Relaxed structures from a DFT study of these cases:
- Fe on Ga's site with added H near the interface of amorphous HfO2 on amorphous InGaZnO4
- Fe on Ga's site near the interface of amorphous HfO2 on amorphous InGaZnO4

They can include metastable forms and reference structures, such as a clean host or a free molecule. Learned potentials proposed many of the starting structures, and made any amorphous part.

A periodic cell (FeGa19HHf40In20O160Zn20, charge +1, net moment 1 μB), relaxed in r2SCAN:
261
Lattice="11 0 0 0 11 0 0 0 26.3517" pbc="T T T"
O 7.875 1.055 0.059
O 6.053 8.404 0.096
In 1.721 9.32 0.226
O 4.384 5.712 0.429
O 5.18 0.094 0.468
Ga 0.873 4.341 0.707
O 3.438 8.276 0.66
In 9.543 2.159 0.886
O 10.384 5.604 0.884
Zn 5.231 2.032 0.987
O 0.205 7.97 1.114
O 7.625 9.784 1.528
Zn 6.977 7.507 1.582
O 7.185 5.434 1.672
In 4.842 9.574 1.82
O 0.742 10.302 1.845
In 1.886 1.049 1.898
In 9.693 9.561 1.851
O 0.741 2.843 1.973
O 1.845 5.364 1.985
Zn 7.259 0.602 2.07
O 3.656 2.168 2.197
Ga 8.997 5.517 2.227
In 3.635 6.614 2.185
O 8.779 7.46 2.309
O 6.594 2.426 2.383
Ga 0.651 6.772 2.464
O 9.241 0.872 2.648
O 9.217 3.67 2.644
O 5.359 7.752 2.779
O 3.202 10.456 2.832
Zn 2.955 3.791 2.898
Zn 6.176 4.234 2.861
O 1.986 7.829 3.126
O 5.847 10.859 3.42
O 4.513 4.906 3.477
O 10.46 5.937 3.639
Ga 1.613 9.621 3.564
Zn 4.239 0.954 3.705
Zn 8.115 2.475 3.839
In 0.104 3.851 3.779
O 10.319 9.302 3.921
O 1.214 0.629 4.085
O 7.662 5.988 4.541
In 9.113 7.612 4.51
In 10.174 0.393 4.575
O 1.997 4.004 4.59
In 5.791 7.18 4.745
Ga 6.816 10.383 4.88
O 3.681 6.845 4.975
O 7.278 8.655 5.017
O 6.785 3.276 5.08
O 8.152 0.687 5.241
O 10.22 2.643 5.2
O 3.748 1.722 5.401
O 2.043 9.441 5.433
In 3.648 4.826 5.552
Ga 7.262 4.831 5.919
In 2.006 0.637 6.065
Zn 5.422 2.186 6.083
Ga 2.994 8.037 6.139
O 5.972 0.09 6.394
O 5.642 5.637 6.354
O 9.915 7.529 6.466
O 10.932 10.75 6.481
Zn 0.378 8.813 6.738
O 4.729 8.509 6.772
Ga 10.669 3.064 6.936
Ga 7.726 1.02 7.079
O 0.082 4.777 7.445
O 8.316 4.962 7.443
O 1.813 7.456 7.414
Ga 4.816 10.187 7.511
O 1.013 1.919 7.618
O 3.274 4.484 7.574
Ga 9.787 6.115 7.581
O 9.204 2.191 7.747
O 6.464 2.286 7.724
O 3.073 10.746 7.709
Zn 5.516 6.999 7.758
Zn 1.751 5.629 8.086
O 8.401 10.645 8.117
In 10.384 0.403 8.405
O 7.08 7.387 8.829
O 0.551 9.555 8.845
In 7.853 3.462 8.935
Zn 2.068 2.192 9.168
Ga 4.2 4.499 9.237
Ga 2.339 9.947 9.239
O 5.583 10.488 9.158
O 4.542 6.365 9.299
O 10.23 6.723 9.331
In 7.487 9.299 9.334
Zn 5.552 1.474 9.475
O 3.954 2.664 9.566
O 3.635 8.825 9.898
O 6.125 4.396 10.03
O 2.37 5.417 10.094
Ga 10.85 8.376 10.094
O 7.277 1.907 10.267
O 2.31 0.384 10.367
O 10.22 0.927 10.381
Ga 3.152 7.129 10.523
O 9.063 3.981 10.594
In 6.351 6.462 10.585
O 9.215 9.073 10.659
Ga 9.644 5.711 10.773
O 1.416 2.737 10.943
Fe 4.673 10.096 10.969
O 1.374 7.929 11.07
O 6.376 9.096 11.207
In 8.483 0.668 11.383
O 5.147 0.803 11.472
Zn 0.746 0.608 11.579
In 3.421 1.918 11.637
Ga 1.69 4.427 11.61
O 8.202 6.481 11.617
Zn 6.746 3.255 11.713
O 0.012 5.252 11.91
O 4.597 6.795 11.89
H 6.796 9.679 11.911
O 3.481 3.996 12.142
In 9.872 3.271 12.483
O 0.219 9.92 12.532
O 4.096 9.519 12.612
In 8.72 8.439 12.677
O 7.966 2.163 12.884
Ga 4.473 5.267 12.91
O 7.837 10.45 12.908
Ga 1.098 8.331 12.953
O 10.77 1.549 13.15
O 6.189 4.529 13.114
O 2.586 1.024 13.317
Zn 5.405 8.289 13.318
O 2.045 6.689 13.444
O 10.441 7.49 13.424
O 1.143 3.905 13.577
Zn 7.719 5.821 13.725
O 7.14 7.662 13.741
O 9.373 4.643 13.986
Zn 10.394 10.734 13.996
Zn 3.259 10.335 14.137
Hf 0.247 5.715 14.156
Hf 1.407 2.133 14.487
Hf 7.367 0.971 14.58
O 4.278 5.533 14.735
O 1.848 8.874 14.71
O 5.61 2.254 15.021
O 4.683 8.283 15.186
Hf 2.999 7.15 15.27
O 8.955 10.893 15.268
Hf 5.675 4.228 15.396
O 0.653 0.329 15.508
O 8.354 2.353 15.711
O 7.335 5.225 15.668
O 6.073 10.838 15.703
O 2.845 2.631 15.845
O 1.649 5.661 15.824
O 0.003 2.791 15.892
O 10.197 6.01 15.92
O 3.334 10.747 16.036
Hf 9.185 4.259 16.19
Hf 9.936 1.154 16.545
Hf 4.515 1.268 16.515
Hf 5.822 9.023 16.712
Hf 1.294 9.744 16.72
O 7.514 8.07 16.882
O 2.396 7.877 17.116
O 10.799 8.261 17.119
O 5.373 4.237 17.314
Hf 1.771 3.361 17.505
Hf 0.595 6.415 17.452
O 10.891 4.332 17.64
O 5.065 7.379 17.804
O 10.473 10.611 17.78
O 8.302 4.615 17.945
O 5.844 1.454 18.02
Hf 6.744 6.098 18.121
Hf 9.029 8.753 18.122
O 9.323 1.987 18.277
O 3.466 2.273 18.257
O 2.247 10.275 18.336
O 5.115 9.891 18.481
O 7.97 10.418 18.527
O 2.116 5.151 18.552
O 1.021 1.993 18.672
Hf 3.546 8.495 18.991
Hf 5.219 3.201 19.148
O 8.103 7.184 19.171
Hf 9.831 3.778 19.298
O 10.579 6.124 19.305
Hf 9.672 0.419 19.626
Hf 6.311 0.235 19.727
Hf 2.558 0.841 19.683
O 5.834 5.284 19.662
O 1.655 7.771 19.66
O 9.974 8.947 19.95
O 6.845 2.49 20.15
O 4.56 1.264 20.357
Hf 1.381 5.772 20.377
O 8.628 4.774 20.525
O 0.516 0.162 20.596
O 4.269 7.578 20.615
O 3.007 9.916 20.59
O 9.692 2.199 20.744
O 0.422 4.038 20.715
O 4.166 3.822 20.779
O 8.109 0.16 20.899
Hf 9.25 6.684 20.9
Hf 0.786 9.119 21.025
O 2.269 1.994 21.379
O 5.982 9.915 21.419
Hf 4.673 5.714 21.574
Hf 7.532 3.53 21.725
O 0.157 7.024 21.734
O 7.9 7.826 21.839
Hf 0.378 2.237 21.866
O 2.551 5.936 21.98
Hf 4.181 9.223 22.239
Hf 4.125 2.329 22.316
O 6.514 5.2 22.261
Hf 7.899 9.775 22.38
O 2.078 8.686 22.582
O 10.068 9.549 22.553
O 4.03 0.217 22.828
O 8.958 5.646 22.848
O 6.16 2.415 22.867
O 5.083 7.382 23.066
O 8.713 2.893 23.243
O 4.15 4.284 23.201
O 0.604 0.812 23.439
Hf 1.53 6.966 23.449
O 0.406 3.397 23.509
Hf 7.247 6.722 23.544
O 8.51 0.116 24.002
O 7.252 8.759 24.102
O 3.259 2.113 24.285
Hf 9.689 4.418 24.332
Hf 10.394 10.416 24.36
O 3.958 9.261 24.494
O 6.115 0.305 24.564
Hf 7.311 1.989 24.571
O 0.093 6.019 24.59
O 2.95 6.339 24.696
Hf 4.119 0.235 24.86
O 5.888 5.838 24.867
O 0.609 8.626 24.872
Hf 1.198 2.061 24.992
Hf 4.001 4.347 25.168
O 8.483 6.346 25.253
Hf 4.58 7.42 25.303
O 8.236 3.603 25.598
O 5.567 3.066 25.722
Hf 7.268 10.022 25.781
O 10.789 0.804 25.909
O 10.741 3.345 25.913
Hf 10.151 7.271 25.857
O 9.296 9.25 25.897
O 2.26 3.685 26.002
O 2.377 0.384 26.106
Zn 6.86 4.838 26.22

A periodic cell (FeGa19HHf40In20O160Zn20, charge +1, net moment 5 μB), relaxed in r2SCAN:
261
Lattice="11 0 0 0 11 0 0 0 26.3517" pbc="T T T"
O 7.837 1.045 0.067
O 6.008 8.401 0.136
In 1.694 9.328 0.234
O 4.342 5.701 0.427
O 5.152 0.091 0.47
Ga 0.847 4.339 0.725
O 3.399 8.269 0.669
In 9.491 2.169 0.876
O 10.356 5.601 0.864
Zn 5.202 2.028 1
O 0.185 7.96 1.141
Zn 6.922 7.484 1.616
O 7.599 9.785 1.554
O 7.138 5.426 1.7
In 4.825 9.563 1.824
In 1.862 1.056 1.893
In 9.665 9.539 1.87
O 0.719 10.297 1.867
O 0.729 2.844 1.985
O 1.803 5.355 2.033
Zn 7.234 0.597 2.097
O 3.63 2.18 2.218
Ga 8.97 5.518 2.195
In 3.607 6.59 2.179
O 8.732 7.445 2.324
O 6.587 2.425 2.353
Ga 0.635 6.79 2.511
O 9.212 3.684 2.604
O 9.217 0.904 2.674
O 5.296 7.738 2.82
O 3.192 10.472 2.816
Zn 6.163 4.203 2.928
Zn 2.95 3.795 2.962
O 1.989 7.826 3.165
O 5.82 10.856 3.441
O 4.499 4.91 3.525
O 10.425 5.939 3.649
Ga 1.639 9.63 3.57
Zn 4.216 0.963 3.713
Zn 8.168 2.459 3.809
In 0.082 3.861 3.768
O 10.257 9.278 3.94
O 1.211 0.616 4.101
In 9.044 7.586 4.533
In 10.178 0.359 4.587
O 7.587 5.953 4.588
O 1.958 3.96 4.651
In 5.707 7.074 4.768
Ga 6.778 10.32 4.889
O 6.803 3.225 5.016
O 7.19 8.583 5.028
O 3.615 6.734 5.098
O 10.142 2.653 5.159
O 8.156 0.582 5.252
O 3.752 1.759 5.423
O 2.095 9.459 5.43
In 3.589 4.711 5.685
Ga 7.234 4.751 5.938
Zn 5.494 2.098 6.023
In 2.024 0.6 6.083
Ga 2.957 8.02 6.17
O 5.952 0.034 6.409
O 5.567 5.454 6.413
O 9.861 7.528 6.488
O 10.94 10.746 6.514
O 4.702 8.424 6.829
Zn 0.316 8.822 6.786
Ga 10.648 3.084 6.88
Ga 7.82 0.947 7.066
O 0.082 4.786 7.432
O 8.348 4.874 7.406
O 1.746 7.494 7.43
O 1.023 1.946 7.522
Ga 4.822 10.106 7.544
O 6.581 2.256 7.645
Ga 9.753 6.103 7.595
O 9.259 2.15 7.745
O 3.174 4.365 7.795
Zn 5.47 6.871 7.779
O 3.1 10.735 7.766
Zn 1.713 5.705 8.166
O 8.475 10.628 8.174
In 10.455 0.461 8.476
Zn 2.253 2.784 8.701
O 7.144 7.254 8.676
In 7.909 3.413 8.944
O 0.549 9.588 8.878
O 5.684 10.437 9.149
Zn 5.694 1.376 9.24
In 7.574 9.152 9.249
Ga 2.349 9.934 9.288
O 4.131 2.48 9.419
O 4.536 6.254 9.369
O 10.224 6.729 9.351
Ga 4.403 4.379 9.512
O 3.677 8.78 9.85
O 6.27 4.391 10.056
O 2.104 5.675 10.108
Ga 10.866 8.375 10.118
O 7.252 1.837 10.288
O 10.144 0.987 10.471
O 9.167 3.926 10.508
O 2.304 0.162 10.607
O 1.555 2.814 10.567
In 6.389 6.556 10.576
Ga 3.135 7.148 10.571
O 9.238 9.096 10.668
Ga 9.682 5.662 10.779
Fe 4.922 9.775 11.026
O 1.395 8.089 11.12
O 6.51 8.728 11.072
In 3.339 1.825 11.347
In 8.378 0.488 11.396
Ga 1.728 4.421 11.443
Zn 0.666 0.465 11.546
O 3.733 4.08 11.518
O 5.218 0.753 11.632
O 8.233 6.393 11.619
Zn 6.747 3.145 11.742
O 0.017 5.101 11.918
O 4.561 6.813 11.916
In 9.883 3.137 12.375
H 5.071 0.554 12.569
O 0.11 9.922 12.631
In 8.658 8.452 12.671
O 4.292 9.509 12.748
Ga 4.466 5.194 12.781
O 8.077 2.093 12.88
Ga 1.035 8.359 12.999
O 0.131 1.662 13.125
O 6.143 4.418 13.082
O 8.022 10.465 13.13
O 3.013 1.101 13.324
O 10.427 7.398 13.34
O 1.654 4.008 13.371
Zn 5.498 8.179 13.406
O 2.005 6.754 13.458
Zn 7.743 5.699 13.582
O 7.204 7.544 13.781
O 9.458 4.547 13.921
Hf 0.285 5.645 14.062
Zn 10.65 10.9 14.131
Zn 3.318 10.306 14.222
Hf 1.773 2.276 14.353
O 4.188 5.469 14.585
Hf 7.696 0.946 14.722
O 1.866 8.918 14.741
O 5.914 2.255 15.094
O 4.693 8.152 15.226
Hf 2.966 7.111 15.256
Hf 5.564 4.203 15.375
O 9.313 0.024 15.467
O 7.263 5.168 15.515
O 0.983 0.363 15.591
O 8.759 2.43 15.746
O 3.247 2.771 15.766
O 0.505 2.883 15.791
O 1.673 5.556 15.821
O 10.227 6.039 15.811
O 6.404 10.847 15.814
Hf 9.069 4.401 16.131
O 3.822 10.629 16.071
Hf 4.723 1.308 16.521
Hf 10.359 1.373 16.711
Hf 5.685 9.129 16.716
Hf 1.163 9.664 16.774
O 7.372 8.104 16.956
O 2.268 7.818 17.095
O 10.679 8.226 17.143
O 5.386 4.34 17.327
Hf 1.878 3.435 17.355
Hf 0.531 6.375 17.401
O 10.803 4.274 17.567
O 10.494 10.621 17.84
O 8.218 4.736 17.908
O 4.936 7.439 17.859
O 5.91 1.516 18.086
Hf 8.934 8.78 18.141
O 3.483 2.327 18.247
Hf 6.63 6.192 18.152
O 1.036 1.891 18.29
O 9.325 1.994 18.342
O 2.276 10.247 18.267
O 2.05 5.176 18.517
O 5.099 9.928 18.568
O 7.937 10.444 18.627
Hf 3.489 8.513 19.013
Hf 5.21 3.267 19.172
O 8.03 7.233 19.209
Hf 9.757 3.837 19.276
O 10.53 6.106 19.269
Hf 2.531 0.852 19.61
Hf 9.577 0.444 19.658
O 5.741 5.374 19.7
O 1.609 7.8 19.685
Hf 6.266 0.246 19.791
O 9.922 8.906 19.974
O 6.814 2.58 20.204
O 4.524 1.288 20.356
Hf 1.328 5.785 20.351
O 0.466 0.21 20.542
O 8.559 4.829 20.5
O 0.403 4.012 20.628
O 2.936 9.973 20.589
O 4.207 7.637 20.668
O 9.629 2.252 20.786
O 4.12 3.848 20.781
Hf 9.205 6.727 20.884
O 8.05 0.204 20.984
Hf 0.727 9.156 21.033
O 2.224 2.008 21.301
O 5.941 9.92 21.473
Hf 4.622 5.742 21.591
O 0.107 7.008 21.729
Hf 7.541 3.579 21.779
Hf 0.342 2.251 21.855
O 7.881 7.832 21.89
O 2.494 5.935 21.963
Hf 4.085 2.344 22.299
O 6.457 5.22 22.279
Hf 4.121 9.236 22.25
Hf 7.846 9.786 22.427
O 2.023 8.696 22.581
O 10.048 9.57 22.555
O 3.978 0.24 22.83
O 8.89 5.576 22.845
O 6.118 2.445 22.883
O 5.035 7.395 23.093
O 4.097 4.299 23.197
O 8.676 2.876 23.312
O 0.571 0.822 23.431
Hf 1.489 6.962 23.434
O 0.371 3.412 23.497
Hf 7.213 6.712 23.564
O 8.477 0.092 24.037
O 7.202 8.749 24.142
O 3.216 2.133 24.279
Hf 9.644 4.425 24.37
Hf 10.368 10.422 24.373
O 3.913 9.277 24.505
O 6.082 0.299 24.561
Hf 7.253 2 24.595
O 0.054 6.03 24.578
O 2.912 6.348 24.693
Hf 4.086 0.253 24.86
O 5.855 5.84 24.887
O 0.578 8.634 24.888
Hf 1.161 2.074 24.982
Hf 3.956 4.347 25.162
O 8.47 6.343 25.247
Hf 4.543 7.427 25.304
O 5.521 3.058 25.722
O 8.195 3.606 25.654
Hf 7.235 10.024 25.804
O 10.761 0.809 25.911
O 10.717 3.343 25.918
Hf 10.131 7.276 25.866
O 9.269 9.246 25.922
O 2.223 3.695 26.006
O 2.347 0.398 26.113
Zn 6.786 4.817 26.259

A periodic cell (FeGa19HHf40In20O160Zn20, net moment 4 μB), relaxed in r2SCAN:
261
Lattice="11 0 0 0 11 0 0 0 26.3517" pbc="T T T"
O 7.864 1.058 0.056
O 6.033 8.396 0.124
In 1.711 9.321 0.238
O 4.363 5.697 0.415
O 5.179 0.084 0.459
Ga 0.851 4.339 0.715
O 3.42 8.262 0.66
O 10.358 5.591 0.849
In 9.527 2.151 0.891
Zn 5.225 2.025 0.993
O 0.191 7.951 1.141
O 7.614 9.79 1.539
Zn 6.926 7.458 1.605
O 7.15 5.406 1.69
In 4.851 9.556 1.818
In 1.871 1.054 1.891
In 9.675 9.53 1.873
O 0.734 10.288 1.864
O 0.72 2.834 1.968
O 1.812 5.355 2.017
Zn 7.257 0.597 2.101
O 3.64 2.182 2.195
Ga 8.981 5.504 2.183
In 3.626 6.577 2.176
O 8.733 7.431 2.314
O 6.595 2.41 2.361
Ga 0.649 6.787 2.515
O 9.212 3.669 2.606
O 9.238 0.88 2.672
O 5.31 7.73 2.813
O 3.214 10.482 2.785
Zn 6.189 4.19 2.947
Zn 2.969 3.791 2.955
O 2.005 7.829 3.15
O 5.832 10.845 3.427
O 4.514 4.902 3.504
O 10.431 5.928 3.636
Ga 1.68 9.637 3.56
Zn 4.244 0.972 3.697
In 0.082 3.844 3.768
Zn 8.184 2.442 3.85
O 10.243 9.258 3.938
O 1.215 0.612 4.087
In 9.032 7.566 4.527
In 10.181 0.331 4.595
O 1.96 3.955 4.623
O 7.576 5.929 4.595
In 5.7 7.063 4.778
Ga 6.784 10.311 4.882
O 6.79 3.208 5.027
O 7.185 8.57 5.008
O 3.608 6.708 5.065
O 10.128 2.633 5.15
O 8.153 0.579 5.252
O 3.754 1.779 5.393
O 2.175 9.481 5.393
In 3.575 4.692 5.696
Ga 7.215 4.731 5.954
In 2.04 0.6 6.072
Zn 5.473 2.084 6.066
Ga 2.953 8 6.135
O 5.941 0.006 6.395
O 5.549 5.441 6.415
O 9.82 7.503 6.488
O 10.972 10.707 6.495
O 4.701 8.379 6.814
Zn 0.287 8.783 6.804
Ga 10.611 3.059 6.887
Ga 7.787 0.913 7.087
O 1.708 7.447 7.341
O 0.049 4.769 7.399
O 8.318 4.828 7.428
O 1.009 1.935 7.511
Ga 4.829 10.063 7.538
Ga 9.712 6.073 7.593
O 9.232 2.114 7.741
O 6.535 2.204 7.685
O 3.127 10.755 7.746
O 3.145 4.356 7.79
Zn 5.457 6.84 7.807
Zn 1.68 5.685 8.148
O 8.493 10.552 8.106
In 10.45 0.424 8.451
Zn 2.219 2.782 8.716
O 7.148 7.194 8.68
O 0.568 9.55 8.845
In 7.867 3.363 8.988
O 5.7 10.367 9.142
In 7.605 9.104 9.242
O 10.23 6.718 9.327
Ga 2.352 9.966 9.26
Zn 5.635 1.315 9.352
O 4.09 2.479 9.446
O 4.544 6.212 9.41
Ga 4.385 4.35 9.573
O 3.61 8.723 9.747
O 6.243 4.324 10.149
O 2.053 5.685 10.087
Ga 10.902 8.354 10.108
O 7.289 1.736 10.243
O 10.193 0.932 10.438
O 9.23 3.905 10.45
O 2.29 0.179 10.583
O 1.516 2.85 10.581
In 6.392 6.524 10.608
Ga 3.109 7.133 10.566
O 9.282 9.068 10.642
Ga 9.682 5.653 10.745
Fe 4.916 9.623 10.933
O 6.614 8.657 11.083
O 1.397 8.081 11.155
In 8.435 0.476 11.378
In 3.249 1.863 11.402
Ga 1.679 4.452 11.47
Zn 0.675 0.451 11.603
O 3.657 4.165 11.577
O 8.243 6.343 11.634
Zn 6.53 3.005 11.837
O 5.221 1.493 11.925
O 10.983 5.146 11.937
O 4.517 6.889 11.954
In 9.775 3.178 12.384
H 5.201 0.707 12.504
In 8.617 8.412 12.598
O 0.089 9.909 12.646
Ga 4.457 5.261 12.82
O 4.585 9.876 12.766
O 7.988 2.086 12.888
Ga 1.002 8.346 13.017
O 10.888 1.617 13.14
O 6.138 4.489 13.134
O 8.068 10.461 13.113
O 2.672 1.04 13.271
O 1.498 3.948 13.418
O 10.398 7.403 13.384
Zn 5.554 8.347 13.388
O 1.999 6.72 13.457
Zn 7.756 5.724 13.637
O 7.196 7.56 13.798
O 9.433 4.546 13.965
Hf 0.268 5.655 14.087
Zn 3.321 10.358 14.137
Zn 10.335 10.819 14.066
Hf 1.529 2.196 14.395
O 4.196 5.468 14.647
Hf 7.507 0.954 14.678
O 1.905 8.915 14.684
O 5.743 2.261 15.091
Hf 2.995 7.12 15.236
O 4.702 8.218 15.206
Hf 5.648 4.237 15.364
O 0.757 0.364 15.531
O 9.06 10.934 15.49
O 7.34 5.184 15.6
O 8.54 2.379 15.731
O 6.151 10.838 15.742
O 2.981 2.653 15.804
O 0.199 2.885 15.833
O 1.671 5.602 15.825
O 10.229 6.023 15.863
O 3.441 10.718 16.056
Hf 9.173 4.311 16.158
Hf 4.565 1.282 16.516
Hf 10.137 1.254 16.632
Hf 5.787 9.046 16.719
Hf 1.305 9.74 16.701
O 7.482 8.097 16.905
O 2.375 7.857 17.087
O 10.792 8.277 17.099
O 5.393 4.311 17.316
Hf 1.795 3.397 17.404
Hf 0.585 6.417 17.41
O 10.867 4.33 17.632
O 5.036 7.407 17.845
O 10.482 10.619 17.836
O 8.285 4.669 17.93
O 5.856 1.486 18.044
Hf 6.717 6.132 18.137
Hf 9.025 8.794 18.108
O 9.32 2.008 18.32
O 3.469 2.322 18.255
O 2.264 10.258 18.322
O 1.023 1.916 18.444
O 2.099 5.17 18.529
O 5.109 9.915 18.51
O 7.959 10.432 18.585
Hf 3.532 8.507 18.991
Hf 5.214 3.242 19.139
O 8.094 7.221 19.171
Hf 9.794 3.824 19.289
O 10.571 6.139 19.286
Hf 9.627 0.444 19.647
Hf 2.535 0.859 19.637
Hf 6.289 0.252 19.746
O 5.812 5.332 19.685
O 1.651 7.79 19.665
O 9.963 8.92 19.961
O 6.831 2.537 20.164
Hf 1.366 5.78 20.346
O 4.539 1.277 20.354
O 8.601 4.822 20.518
O 0.492 0.197 20.574
O 4.25 7.615 20.637
O 2.971 9.946 20.595
O 0.423 4.029 20.669
O 9.662 2.24 20.768
O 4.155 3.841 20.772
O 8.079 0.193 20.945
Hf 9.241 6.734 20.879
Hf 0.779 9.141 21.016
O 2.246 2.013 21.336
O 5.962 9.926 21.441
Hf 4.659 5.733 21.575
Hf 7.539 3.556 21.739
O 0.145 7.03 21.727
Hf 0.36 2.256 21.864
O 7.888 7.84 21.858
O 2.532 5.941 21.961
Hf 4.157 9.235 22.238
Hf 4.109 2.34 22.296
O 6.493 5.211 22.272
Hf 7.872 9.789 22.403
O 2.056 8.697 22.585
O 10.055 9.563 22.556
O 4.004 0.235 22.828
O 8.936 5.631 22.847
O 6.144 2.433 22.866
O 5.062 7.391 23.075
O 4.127 4.293 23.19
O 8.703 2.892 23.265
O 0.586 0.823 23.436
Hf 1.514 6.965 23.429
O 0.395 3.413 23.504
Hf 7.239 6.722 23.552
O 8.498 0.113 24.02
O 7.224 8.763 24.122
O 3.239 2.132 24.28
Hf 9.664 4.434 24.35
Hf 10.383 10.418 24.367
O 3.949 9.274 24.497
O 6.104 0.31 24.556
Hf 7.293 1.999 24.573
O 0.082 6.03 24.581
O 2.936 6.343 24.685
Hf 4.108 0.249 24.858
O 5.88 5.846 24.874
O 0.6 8.635 24.886
Hf 1.178 2.068 24.987
Hf 3.969 4.342 25.154
O 8.483 6.361 25.244
Hf 4.566 7.422 25.296
O 8.201 3.622 25.603
O 5.538 3.062 25.718
Hf 7.251 10.029 25.796
O 10.785 0.799 25.914
O 10.719 3.335 25.91
Hf 10.147 7.276 25.86
O 9.285 9.25 25.91
O 2.231 3.697 25.999
O 2.367 0.392 26.106
Zn 6.788 4.806 26.25
